{"compound": "bixbyite indium oxide", "system": "germanium–magnesium complex (Ge_In–Mg_In), charge state 0, on the In site with 6 O neighbors at 2.18 Å and the In site with 6 O neighbors at 2.13–2.23 Å", "method": "r2SCAN", "remark": "such values missed their lab check, which had only other elements", "initial-state In 3d BE shift vs. the perfect crystal (avg. of 2 atoms, 2.8 Å from defect center) [eV]": 0.03, "initial-state chemical shift of the indium 3d binding energy for one atom 3.9 Å from the centre of the defect, referenced to the perfect lattice [eV]": -0.08, "initial-state chemical shift of the indium 3d binding energy for one atom 4.5 Å from the centre of the defect, referenced to the perfect lattice [eV]": -0.14}